Computed values

[detailed balance with unit sticking on rev-vdW-DF2] W(110) with adsorbed WOF2 (remark: this method missed its lab check on binding energies): log10 of the desorption rate constant in s⁻¹ (200 °C) = -30.9, log10 of the desorption rate constant in s⁻¹ (300 °C) = -22.4, log10 of the desorption rate constant in s⁻¹ (400 °C) = -16.5
[detailed balance with unit sticking on optB88-vdW//rev-vdW-DF2] SiH3F adsorbed on Mo(110) (remark: the same calculation in rev-vdW-DF2 missed its lab check on binding energies): log10 of the desorption rate constant in s⁻¹ (200 °C) = -8.0, log10 of the desorption rate constant in s⁻¹ (300 °C) = -3.7, log10 of the desorption rate constant in s⁻¹ (400 °C) = -0.7
[detailed balance with unit sticking on optB88-vdW//rev-vdW-DF2] Ru(10-11) with adsorbed CO (remark: the same calculation in rev-vdW-DF2 missed its lab check on binding energies): log10 of the desorption rate constant in s⁻¹ (200 °C) = -5.6, log10 of the desorption rate constant in s⁻¹ (300 °C) = -1.8, log10 of the desorption rate constant in s⁻¹ (400 °C) = 0.7
[detailed balance with unit sticking on optB88-vdW//rev-vdW-DF2] MoF5 adsorbed on Mo/N-terminated β-Mo2N(001) (remark: the same calculation in rev-vdW-DF2 missed its lab check on binding energies): log10 of the desorption rate constant in s⁻¹ (200 °C) = -38.6, log10 of the desorption rate constant in s⁻¹ (300 °C) = -28.5, log10 of the desorption rate constant in s⁻¹ (400 °C) = -21.4
[detailed balance with unit sticking on rev-vdW-DF2] Al(EtCp)(CH3)2 adsorbed on Al/Ni-terminated NiAl(110) (remark: this method missed its lab check on binding energies): log10 of the desorption rate constant in s⁻¹ (200 °C) = 6.6, log10 of the desorption rate constant in s⁻¹ (300 °C) = 8.9, log10 of the desorption rate constant in s⁻¹ (400 °C) = 10.4
[detailed balance with unit sticking on rev-vdW-DF2] Al(CH3)ClF on the γ-TiAl(110) surface terminated by Al (remark: this method missed its lab check on binding energies): log10 of the desorption rate constant in s⁻¹ (200 °C) = -1.0, log10 of the desorption rate constant in s⁻¹ (300 °C) = 2.2, log10 of the desorption rate constant in s⁻¹ (400 °C) = 4.4
[detailed balance with unit sticking on r2SCAN+rVV10//rev-vdW-DF2] cyclic CH2CH2CH2CH2CH2CH2CH2CH2 adsorbed on the Rh(111) surface (remark: the same calculation in rev-vdW-DF2 missed its lab check on binding energies; the slab's lower magnetic state isn't used): log10 of the desorption rate constant in s⁻¹ (200 °C) = 4.5, log10 of the desorption rate constant in s⁻¹ (300 °C) = 6.6, log10 of the desorption rate constant in s⁻¹ (400 °C) = 8.0
[detailed balance with unit sticking on r2SCAN+rVV10//rev-vdW-DF2] NH3 adsorbed on the (100) facet of RuAl with Al as the terminating layer (remark: the same calculation in rev-vdW-DF2 missed its lab check on binding energies): log10 of the desorption rate constant in s⁻¹ (200 °C) = 5.5, log10 of the desorption rate constant in s⁻¹ (300 °C) = 7.2, log10 of the desorption rate constant in s⁻¹ (400 °C) = 8.3
[detailed balance with unit sticking on rev-vdW-DF2] SiH2F2 adsorbate on the silicon-terminated (112) face of tetragonal-phase MoSi2 (remark: this method missed its lab check on binding energies): log10 of the desorption rate constant in s⁻¹ (200 °C) = 12.9, log10 of the desorption rate constant in s⁻¹ (300 °C) = 13.2, log10 of the desorption rate constant in s⁻¹ (400 °C) = 13.3
[detailed balance with unit sticking on rev-vdW-DF2] SiCl2* on the Ni-terminated δ-Ni2Si(100) surface (axes b < a < c) (remark: this method missed its lab check on binding energies): log10 of the desorption rate constant in s⁻¹ (200 °C) = -10.8, log10 of the desorption rate constant in s⁻¹ (300 °C) = -5.9, log10 of the desorption rate constant in s⁻¹ (400 °C) = -2.6
[detailed balance with unit sticking on r2SCAN+rVV10//rev-vdW-DF2] Al(N(CH3)2)(CH3)2 adsorbed on Al/Sc-terminated Al3Sc(111) (remark: the same calculation in rev-vdW-DF2 missed its lab check on binding energies): log10 of the desorption rate constant in s⁻¹ (200 °C) = 1.2, log10 of the desorption rate constant in s⁻¹ (300 °C) = 4.4, log10 of the desorption rate constant in s⁻¹ (400 °C) = 6.5
[detailed balance with unit sticking on r2SCAN+rVV10//rev-vdW-DF2] adsorbed AlI3 on Al/Co-terminated CoAl(110) (remark: the same calculation in rev-vdW-DF2 missed its lab check on binding energies; an adsorbate has partly split; the slab's lower magnetic state isn't used): log10 of the desorption rate constant in s⁻¹ (200 °C) = -23.2, log10 of the desorption rate constant in s⁻¹ (300 °C) = -16.2, log10 of the desorption rate constant in s⁻¹ (400 °C) = -11.2
[detailed balance with unit sticking on optB88-vdW//rev-vdW-DF2] CH3C(O)CHCCH2 on the Si-terminated PtSi(011) surface (axes b < a < c) (remark: the same calculation in rev-vdW-DF2 missed its lab check on binding energies): log10 of the desorption rate constant in s⁻¹ (200 °C) = -14.5, log10 of the desorption rate constant in s⁻¹ (300 °C) = -8.5, log10 of the desorption rate constant in s⁻¹ (400 °C) = -4.3
[detailed balance with unit sticking on rev-vdW-DF2] atomic F adsorbed on Si-terminated C54-TiSi2(111) (remark: this method missed its lab check on binding energies): log10 of the desorption rate constant in s⁻¹ (200 °C) = -38.6, log10 of the desorption rate constant in s⁻¹ (300 °C) = -29.4, log10 of the desorption rate constant in s⁻¹ (400 °C) = -22.9
[detailed balance with unit sticking on optB88-vdW//rev-vdW-DF2] Al(Me-amd)Cl2 adsorbed on Al/Rh-terminated RhAl(110), Me-amd: N,N'-dimethylacetamidinate (remark: the same calculation in rev-vdW-DF2 missed its lab check on binding energies): log10 of the desorption rate constant in s⁻¹ (200 °C) = 1.5, log10 of the desorption rate constant in s⁻¹ (300 °C) = 4.8, log10 of the desorption rate constant in s⁻¹ (400 °C) = 7.1
[detailed balance with unit sticking on RPBE//rev-vdW-DF2] Ir(MeCp)(cod) adsorbed on Ir(211), cod: 1,5-cyclooctadiene (remark: the same calculation in rev-vdW-DF2 missed its lab check on binding energies): log10 of the desorption rate constant in s⁻¹ (200 °C) = 7.4, log10 of the desorption rate constant in s⁻¹ (300 °C) = 9.6, log10 of the desorption rate constant in s⁻¹ (400 °C) = 11.1
[detailed balance with unit sticking on rev-vdW-DF2] SiI2 adsorbed on the NiSi (010) facet terminated by nickel and silicon (b axis shortest, c axis longest) (remark: this method missed its lab check on binding energies): log10 of the desorption rate constant in s⁻¹ (200 °C) = -14.8, log10 of the desorption rate constant in s⁻¹ (300 °C) = -9.3, log10 of the desorption rate constant in s⁻¹ (400 °C) = -5.4
[detailed balance with unit sticking on r2SCAN+rVV10//rev-vdW-DF2] Cu(111) with adsorbed SiH3I (remark: the same calculation in rev-vdW-DF2 missed its lab check on binding energies): log10 of the desorption rate constant in s⁻¹ (200 °C) = 4.6, log10 of the desorption rate constant in s⁻¹ (300 °C) = 6.6, log10 of the desorption rate constant in s⁻¹ (400 °C) = 8.0
[detailed balance with unit sticking on r2SCAN+rVV10//rev-vdW-DF2] adsorbed SiH2I2 on Co/Si-terminated CoSi2(110) (remark: the same calculation in rev-vdW-DF2 missed its lab check on binding energies): log10 of the desorption rate constant in s⁻¹ (200 °C) = 6.4, log10 of the desorption rate constant in s⁻¹ (300 °C) = 8.2, log10 of the desorption rate constant in s⁻¹ (400 °C) = 9.4
[detailed balance with unit sticking on rev-vdW-DF2] C2H6 adsorbed on Si-terminated ZrSi2(021) (axes c < a < b) (remark: this method missed its lab check on binding energies): log10 of the desorption rate constant in s⁻¹ (200 °C) = 12.0, log10 of the desorption rate constant in s⁻¹ (300 °C) = 12.2, log10 of the desorption rate constant in s⁻¹ (400 °C) = 12.3
[detailed balance with unit sticking on optB88-vdW//rev-vdW-DF2] Al(N(CH3)2)Br2 adsorbate on Al3Ta(110) with Al termination (remark: the same calculation in rev-vdW-DF2 missed its lab check on binding energies): log10 of the desorption rate constant in s⁻¹ (200 °C) = -10.8, log10 of the desorption rate constant in s⁻¹ (300 °C) = -5.7, log10 of the desorption rate constant in s⁻¹ (400 °C) = -2.2
[detailed balance with unit sticking on optB88-vdW//rev-vdW-DF2] NO adsorbed on the (111) facet of NiSi2 with Si as the terminating layer (remark: the same calculation in rev-vdW-DF2 missed its lab check on binding energies; the surface itself rearranges): log10 of the desorption rate constant in s⁻¹ (200 °C) = -1.0, log10 of the desorption rate constant in s⁻¹ (300 °C) = 2.2, log10 of the desorption rate constant in s⁻¹ (400 °C) = 4.4
[detailed balance with unit sticking on optB88-vdW//rev-vdW-DF2] (CH3)2NNH2 adsorbed on N/Ti-terminated TiN(100) (remark: the same calculation in rev-vdW-DF2 missed its lab check on binding energies): log10 of the desorption rate constant in s⁻¹ (200 °C) = 5.3, log10 of the desorption rate constant in s⁻¹ (300 °C) = 7.4, log10 of the desorption rate constant in s⁻¹ (400 °C) = 8.9
[detailed balance with unit sticking on rev-vdW-DF2] CpH adsorbed on Si-terminated TiSi(210) (axes b < c < a) (remark: this method missed its lab check on binding energies): log10 of the desorption rate constant in s⁻¹ (200 °C) = 7.9, log10 of the desorption rate constant in s⁻¹ (300 °C) = 9.6, log10 of the desorption rate constant in s⁻¹ (400 °C) = 10.8
[detailed balance with unit sticking on optB88-vdW//rev-vdW-DF2] adsorbed HfBr3 on Hf/N-terminated HfN(100) (remark: the same calculation in rev-vdW-DF2 missed its lab check on binding energies): log10 of the desorption rate constant in s⁻¹ (200 °C) = -27.2, log10 of the desorption rate constant in s⁻¹ (300 °C) = -19.3, log10 of the desorption rate constant in s⁻¹ (400 °C) = -13.8
[detailed balance with unit sticking on optB88-vdW//rev-vdW-DF2] CuI(ads) on Al-terminated CuAl2(001), θ phase (remark: the same calculation in rev-vdW-DF2 missed its lab check on binding energies): log10 of the desorption rate constant in s⁻¹ (200 °C) = -17.2, log10 of the desorption rate constant in s⁻¹ (300 °C) = -11.5, log10 of the desorption rate constant in s⁻¹ (400 °C) = -7.4